First-principles data

1. monoclinic ordered WS<sub>1.5</sub>Se<sub>0.5</sub> (space group Cm), biaxially strained by +2% in the (100) plane: r²SCAN (remark: doubtful: it includes the strain energy of another functional's geometry) strain-induced change in total energy 0.010 meV atom⁻¹
2. orthorhombic Al1 N7 Sc4 Y2 (space group Imm2), under uniaxial strain of +3% in the [100] direction: PET-OMAD-S (machine-learned potential) strain-induced change in total energy 11.04 meV atom⁻¹, uniaxial stress (tension positive) 9.873 GPa
3. monoclinic Cu1 Ga1 O8 W2 (space group P2), under uniaxial strain of -2% in the [100] direction: PET-OMat-S (machine-learned potential) strain-induced change in total energy 2.139 meV atom⁻¹, uniaxial stress (tension positive) -3.033 GPa
4. Pb2SiGe3 (space group P3m1), +2% biaxial strain in the (0001) plane: PET-OMat-S (machine-learned potential) strain-induced change in total energy 6.487 meV atom⁻¹, half-trace of the in-plane stress tensor (compression negative) 1.713 GPa
5. trigonal ordered In<sub>0.5</sub>Ga<sub>0.5</sub>Sb (space group P3m1), biaxially strained by +2% in the (0001) plane: GGA-PBEsol strain-induced change in total energy 6.614 meV atom⁻¹, half-trace of the in-plane stress tensor (compression negative) 1.796 GPa
6. monoclinic Cu2 Ga1 In1 O4 (space group C2/m), under uniaxial strain of -2% in the [001] direction: GGA-PBEsol strain-induced change in total energy 2.759 meV atom⁻¹, uniaxial stress (tension positive) -3.427 GPa
7. cinnabar-type CdTe (space group P3<sub>1</sub>21), biaxially strained by +3% in the (10-10) plane: CHGNet 0.3.0 (machine-learned potential) strain-induced change in total energy 6.204 meV atom⁻¹, half-trace of the in-plane stress tensor (compression negative) 1.080 GPa
8. YSc2Ga3N6 (space group C2), +0.5% biaxial strain in the (010) plane: PET-OMat-S+D3(BJ) (machine-learned potential) strain-induced change in total energy 0.692 meV atom⁻¹, half-trace of the in-plane stress tensor (compression negative) 2.006 GPa
9. orthorhombic ordered Sn<sub>0.5</sub>Si<sub>0.5</sub>O<sub>2</sub> (space group Cmmm), biaxially strained by +2% in the (010) plane: MACE-MPA-0 (machine-learned potential) strain-induced change in total energy 16.55 meV atom⁻¹, half-trace of the in-plane stress tensor (compression negative) 12.36 GPa
10. Sr2CaF6 (space group Immm), +3.6% biaxial strain in the (001) plane, other dimensions held: GGA-PBEsol strain-induced change in total energy 19.42 meV atom⁻¹, half-trace of the in-plane stress tensor (compression negative) 5.274 GPa
11. CdHgTe2 (space group Pmc21), +1.2% uniaxial strain along [100]: GGA-PBEsol strain-induced change in total energy 0.500 meV atom⁻¹, uniaxial stress (tension positive) 0.435 GPa
12. monoclinic O4 Sc1 Ta1 (space group P2<sub>1</sub>), biaxially strained by +1.5% in the (100) plane: GGA-PBEsol strain-induced change in total energy 5.684 meV atom⁻¹, half-trace of the in-plane stress tensor (compression negative) 5.822 GPa
13. rhombohedral ordered Sc<sub>0.5</sub>In<sub>0.5</sub>N (space group R-3m), biaxially strained by -2.4% in the (0001) plane: GGA-PBEsol strain-induced change in total energy 20.42 meV atom⁻¹, half-trace of the in-plane stress tensor (compression negative) -11.69 GPa
14. trigonal Ag2 Cu1 In1 (space group P3m1), (0001) in-plane biaxial strain of +1.5%, no out-of-plane cell relaxation: PET-MAD-S 1.6 (machine-learned potential) strain-induced change in total energy 3.757 meV atom⁻¹, half-trace of the in-plane stress tensor (compression negative) 2.201 GPa
15. monoclinic Pd1 S1 Se1 (space group P2<sub>1</sub>/c), (010) in-plane biaxial strain of -2.4%, no out-of-plane cell relaxation: GGA-PBEsol strain-induced change in total energy 15.77 meV atom⁻¹, half-trace of the in-plane stress tensor (compression negative) -5.279 GPa
16. tetragonal Al1 Ir1 Ru1 Ti1 (space group P4mm), [110] axis strained by +2%, remaining dimensions unchanged: GGA-PBE strain-induced change in total energy 6.228 meV atom⁻¹, uniaxial stress (tension positive) 6.972 GPa
17. hexagonal Mo1 N2 Zr1 (space group P-6m2), strained +4.5% in shear between [1-100] and [11-20]: PET-MAD-S 1.6 (machine-learned potential) strain-induced change in total energy 8.655 meV atom⁻¹, shear component of the stress tensor 5.751 GPa
18. Zr3TiO8 (space group C222), -2.25% biaxial strain in the (100) plane, other dimensions held: MACE-MPA-0 (machine-learned potential) strain-induced change in total energy 15.82 meV atom⁻¹, half-trace of the in-plane stress tensor (compression negative) -8.343 GPa
19. tetragonal ordered Zr<sub>0.5</sub>Hf<sub>0.5</sub>O<sub>2</sub> (space group P-4m2), under uniaxial strain of +2.4% in the [110] direction: GGA-PBE strain-induced change in total energy 7.861 meV atom⁻¹, uniaxial stress (tension positive) 9.510 GPa
20. monoclinic Ga1 In1 N6 Sc4 (space group C2/m), biaxially strained by -1.5% in the (001) plane: GGA-PBE strain-induced change in total energy 5.664 meV atom⁻¹, half-trace of the in-plane stress tensor (compression negative) -5.366 GPa
21. monoclinic Al5 In2 (space group C2/m), biaxially strained by -1% in the (100) plane: PET-OMAD-S (machine-learned potential) strain-induced change in total energy 0.786 meV atom⁻¹, half-trace of the in-plane stress tensor (compression negative) -0.670 GPa
22. trigonal As1 Ge2 Sb1 Te5 (space group P3m1), biaxially strained by +1.6% in the (0001) plane: rev-vdW-DF2 strain-induced change in total energy 3.653 meV atom⁻¹, half-trace of the in-plane stress tensor (compression negative) 1.246 GPa
23. tetragonal Lu1 O8 Si2 Ta1 (space group I-4), biaxially strained by +2.4% in the (001) plane: MACE-MPA-0+D3(BJ) (machine-learned potential) strain-induced change in total energy 15.48 meV atom⁻¹, half-trace of the in-plane stress tensor (compression negative) 10.20 GPa
24. monoclinic As1 Nb1 P3 W1 (space group Cm), biaxially strained by -1.2% in the (001) plane: PET-OMAD-S (machine-learned potential) strain-induced change in total energy 4.391 meV atom⁻¹, half-trace of the in-plane stress tensor (compression negative) -3.765 GPa